Calculated properties

With r²SCAN+rVV10, we obtain for the etch step ClF3(g) → Cl (on 4 Ni) + 3 F (each on 2 Ni) (ClF3 breaking its Cl-F bond) on bare Ni(100) (0.96 nm² cell) (remark: not checked against measurements) an energy change from the separated reactants to the product of -11.60 eV.
Calculations on interstitially incorporated Y in amorphous Ti$_{47}$N$_{33}$O$_{20}$ (seeded in the largest open-volume sites and relaxed, site-averaged) with PBEsol on r²SCAN geometries (remark: not checked against measurements; a learned potential made the glass) yield an E$_{sol}$ (ref. bulk Y) of -1.69 eV.
Calculations on an O vacancy near the interface of amorphous Al2O3 on monolayer MoS2 (6.2 Å into the amorphous Al2O3 from interface 1, at a site bonded to 3 Al) with r²SCAN+rVV10 (remark: one site in one model; one charge is only metastable; the same calculation in HSE06 missed its lab check) yield a trap level E$_t$(+1/0) measured from E$_V$ of the MoS$_2$ monolayer of 2.24 eV.
Calculations on the etch step (*Ge)2(*GeF)GeF + H2O(g) + H2O(g) → (*Ge)2(*GeF)Ge(OH) + HF(g) + H2O(g) (H2O replacing F, with a second H2O as the proton's relay) on Ge(100)(2×1) with two F atoms per dimer (one on each Ge) (supercell cross-section 1.28 nm²) with HSE06-D3(BJ)//r²SCAN+rVV10 (remark: not checked against measurements) yield a total binding energy of the two coadsorbed reactants relative to the free molecules and surface (negative if bound) of -1.33 eV, a reaction energy ΔE$_r$ (free reactants → free products) of 0.13 eV, a reaction energy from separated reactants to adsorbed products of -1.16 eV and a product desorption energy (total for both gas molecules) of 1.29 eV.
Calculations on an In atom (bonded to 6 O; 2.25 Å from the defect) at an O vacancy with one H 3.9 Å away (charge -1; as H on metal; the missing O was bonded to 1 In, 2 Ga and 1 Zn; the metals nearest to the vacant site are Ga at 1.8 Å, In at 2.0 Å, In at 2.2 Å, Zn at 2.5 Å and In at 3.2 Å) in a-In–Ga–Zn–O with cation ratio In:Ga:Zn = 1:2:1 with HSE06 on r²SCAN geometries (remark: such values missed their lab check, which had only other elements; a learned potential made the glass; the structure isn't a minimum in HSE06; metals trap two of the electrons, and in HSE06 such forms are almost never as stable as charge +1) yield a ¹¹⁵In C_Q of -140 MHz.
Calculations on the reaction Ru(acac)2(CO)2* → Ru(acac)(CO)2* + acac* on Al-terminated RuAl(100) precovered with 1.9 acac per nm² (1.61 nm² cell, acac: acetylacetonate) with optB88-vdW//rev-vdW-DF2 (remark: the same calculation in rev-vdW-DF2 missed its lab check on clean surfaces' barriers; an adsorbed state may be short-lived; the barrier may be far too high, as the path may not begin at the reactant's lowest pose) yield an E$_a$ from the adsorbed reactant of 1.47 eV.
Calculations on atomic H adsorbed on Si-terminated TaSi$_2$(10-12) precovered with 5.9 Si per nm² (cell cross-section 1.53 nm^2) with RPBE//rev-vdW-DF2 (remark: the same calculation in rev-vdW-DF2 missed its lab check on clean surfaces; the search may have missed a lower arrangement of the layer) yield a ΔE$_f$ (vs. H$_2$(g)) of -0.25 eV and a change in adsorption energy relative to the clean surface (positive = weaker binding) of -0.03 eV.
With r²SCAN+rVV10, we obtain for acetylacetone (enol) adsorbed on AlN(10-10), with one F on each top Al and one H on each top N (coverage 1.08 per nm², intact) a Bader charge on the adsorbate (net, positive for electron loss) of 0.04 e and a vacuum level shift upon adsorption of -1.13 eV.
Calculations on the aqueous cleavage of the Ti-O bond of Ti(OH)3-OTi(OH)3 (a cluster model of TiO2) by HCl (3 further explicit waters, etchant at 1 mol/L, its parts already together, a path on which the metal first binds the new group) with ωB97M-V/C-PCM//B3LYP-D4 (remark: this method missed its lab check; includes the metal's uptake of water; the metal may hold too few waters; forms with a further bridge, which can be much lower, were left out) yield a Gibbs free energy of the reactant complex relative to the separated reactants at 25 °C of -46.5 kJ mol⁻¹, a relative Gibbs energy of TS1 (Ti-Cl formation, 25 °C, separated reactants taken as zero) of -32.7 kJ mol⁻¹, a ΔG(separated reactants → intermediate) at 25 °C, with the bond still intact and a new ligand other than water on the metal of -35.5 kJ mol⁻¹, a Gibbs free energy of TS2 (Ti–O bond cleavage) relative to the separated reactants at 25 °C of -2.8 kJ mol⁻¹ and a Gibbs free energy of the product complex relative to the separated reactants at 25 °C of -11.1 kJ mol⁻¹.
Calculations on an N atom (bonded to 2 Si at 1.72 to 1.77 Å and 1 Sb at 2.18 Å; bonded to the added Sb; 5.1 Å into the amorphous Si3N4 from the other interface) at a Si dangling bond (backed by three N) with Sb in place of the Si (charge 0; 6.6 Å into the amorphous Si3N4 from the interface) in a stack of SiO$_2$-covered Si$_3$N$_4$ with HSE06 ΔSCF (remark: atoms' shifts narrowly missed their lab check; one small model of the interface) yield a N 1s BE shift vs. the same atom without the defect of -0.55 eV.
With r2SCAN, we obtain for an H atom (neighbours In at 1.78 Å (which has 4 O), In at 2.00 Å (5 O); nearest O at 2.55 and 2.58 Å) at an O vacancy holding one H (charge -1; as H on metal; the missing O was bonded to 3 In; nearest metals In at 1.9 Å, In at 2.0 Å, In at 2.7 Å, Zn at 3.0 Å and Zn at 3.1 Å) in amorphous In-Zn-O with In:Zn = 2:1 (remark: such values missed their lab check, which had only other elements; a learned potential made the glass; it may ionize in a larger cell; metals trap two of the electrons, and in HSE06 such forms are almost never as stable as charge +1) a ²H quadrupolar coupling constant (C_Q) of 0.061 MHz and a η (EFG) of 0.27.
Calculations on the band of the torsion of OH bonded to Si (mixed with the motion of the slab's own bonds; 2 modes per cell) at the reacting site before the step O-H* + MoO2Cl2 → O-MoO2Cl* + HCl on fully OH-covered Si-face 4H-SiC(0001) surface (one OH on each surface Si) (supercell cross-section 1.0 nm²) with r²SCAN+rVV10 (remark: an idealized termination; less sure, as it couples to atoms that were held) yield a weight of the assigned motion in the band of 75 %.
With r2SCAN, we obtain for V impurity at the coincidence-matched Cu(111)/Ta(110) (bcc) heterointerface (one impurity atom per 0.78 nm², near-coincidence match of 14:10 surface cells, in-plane rotation 10.2°, misfit accommodated by straining the tantalum 3.1% and -2.7%) (remark: this method missed its lab check; an idealized interface, with no sites tried inside the Ta; the conductor would break within itself first) a Rice-Wang strengthening energy per solute atom (positive = strengthening, negative = embrittling), solute remaining on the Cu surface of 0.47 eV and a segregation-induced change in ideal work of fracture per unit area, solute ending up on the Cu fracture surface of 0.10 J/m^2.
Calculations on the point defect La$_\text{Zr}$ in monoclinic zirconium dioxide (M$_{tot}$ = 1 μ_B at q = 0, M$_{tot}$ = 0 μ_B at q = -1) with HISS (remark: the same atoms are lower as another defect; the host also self-traps holes; such values missed their lab check) yield an optical ionization energy (vertical) for hole detrapping from charge 0 of 2.94 eV.
Calculations on the point defect K$_\text{i}$ in bixbyite lanthana with r2SCAN (remark: this charge state isn't settled) yield a r$_{min}$(K–O), charge state q = 0 of 2.57 Å.
With DD-r²SCAN, we obtain for the C$_\text{O}$–Si$_\text{Hf}$ pair in monoclinic hafnia (4-fold Hf-coordinated O site, mean distance 2.20 Å, total magnetic moment 0 μB for q = +2 and 1 μB for q = +1, metastable configuration for q = +2) (remark: it has rearranged away from the named sites; one charge is never the lowest (negative U); such values missed their lab check) a PL FWHM (0 K, electron capture, initial charge +2) of 0.56 eV.
With binary-encounter-Bethe (BEB) theory on G0W0 levels//ωB97X-D3(BJ), we obtain for gaseous Ru(allyl)Cl(CO)2 (name: (allyl)dicarbonylchlororuthenium) (remark: not checked against measurements) a peak electron-impact TICS of 23.5 Å² and an energy of the electron-impact ionisation cross-section maximum of 77 eV.
Calculations on the etch step (*Ge)(*GeF)(*Si)SiF + F(g) → (*Ge)(*GeF)SiF2 + *Si• (F• breaking the Si-Si back bond) on Si$_{0.5}$Ge$_{0.5}$(100)-2×1 capped with one F per dimer atom (one Si at the site coordinated before the step to F at 1.59 Å, Si at 2.36 Å and Ge at 2.39 and 2.47 Å, 1.22 nm² simulation cell) with RPBE//r²SCAN+rVV10 (remark: r2SCAN+rVV10 missed its lab check on barriers; a barrierless path may exist; a structure isn't fully relaxed; its electronic state is in doubt; one random arrangement of the alloy; semilocal DFT tends to lower or remove radicals' barriers; the etchant has already bound at the start; the saddle covers only part of the step; the saddle may be that of another motion) yield an activation barrier in the reverse direction of 0.81 eV.
Calculations on trisilylamine adsorbed on hydroxylated β-Ga2O3(010), with 5.8 terminal OH and 5.8 bridging OH per nm² (0.73 intact molecules per nm²) with HSE06-D3//r²SCAN+rVV10 (remark: not checked against measurements) yield an adsorption energy (negative if bound) of -0.86 eV.
With ωB97X-D3(BJ), we obtain for the transition state of the gas-phase ligand exchange Ir(Me-amd)(CO)2 + AlH3 → IrH(CO)2 + AlH2(Me-amd) (singlet path, step 1 of 2; Me-amd: N,N'-dimethylacetamidinate) a scissile Ir–N bond distance of 2.15 Å, a MBO of the Ir–N bond that breaks in the reaction of 0.81, a scissile Al–H bond distance of 1.70 Å, a MBO of the Al–H bond that breaks in the reaction of 0.69, an Ir–H distance (bond formed in the reaction) of 1.90 Å and an iridium-hydrogen bond order from Mayer analysis for the bond that the reaction forms of 0.22.
Calculations on AlN in the flat-layer P6_3/mmc-type hexagonal structure (planarity imposed), with Zn on 4.17% and Sn on 4.17% of cation sites (fully relaxed Al$_{44}$Zn$_2$Sn$_2$N$_{48}$ supercell, one special quasi-random structure) with r²SCAN+rVV10 yield an effective coordination number of N of 4.6 and an average first-shell bond length of N of 1.954 Å.
Calculations on an O atom (bonded to 2 In and 1 Ga; 3.53 Å from the defect) at two interstitial H from a split H2 (charge 0; as one H on metal and a hydroxyl; the metals nearest to either H are In at 1.9 Å, Zn at 2.4 Å, Zn at 2.4 Å, Zn at 2.5 Å and Zn at 2.5 Å) in a-In–Ga–Zn–O with cation ratio In:Ga:Zn = 2:1:2 with r2SCAN (remark: such values missed their lab check; a learned potential made the glass) yield a ¹⁷O C_Q of 5.89 MHz and a η (EFG) of 0.03.
With PBEsol ΔSCF on r²SCAN geometries, we obtain for the C$_\text{O}$–Sr$_\text{Hf}$ pair in ordered Hf$_{0.5}$Zr$_{0.5}$O$_2$ [Pc] (polar orthorhombic phase, Hf and Zr in alternate (001) planes, charge 0, on the O site with 2 Zr at 2.04 to 2.16 Å and 1 Hf at 2.13 Å, atom: Zr with 6 O at 2.03 to 2.29 Å and 1 C at 2.12 Å, 2.1 Å from the defect) (remark: such values missed their lab check, which had only other elements) a ΔE$_B$(Zr 3d) relative to the perfect crystal of -1.07 eV.
With r2SCAN, we obtain for Ag on Sn's site in rutile SnO2 [P42/mnm] (net spin 2 μB at charge -1 and 1 μB at charge -2) (remark: one charge would lose its carrier to a band; from an extrapolated curve; such barriers missed their lab check, and real ones can be far lower) a Marcus electron-capture barrier, q = -1 of 0.48 eV and a nonradiative hole capture barrier in the Marcus approximation, charge state -2 before capture of 0.69 eV.